formula	system	functional	remark	pre-modification mean ICOHP of the back bonds to As that survive, at surface Ga that becomes bonded to 1 added O [eV]	avg. ICOHP (Ga–As back bonds, intact), after modification, surface Ga bound to 1 added O [eV]
initially clean GaAs(110) after adsorption of 8.9 O atoms per nm²	periodic surface cell, 1.35 nm² in area	r2SCAN+rVV10	a rebuilt layer, which a real surface needn't reach; from a provisional projection	-4.97	-5.10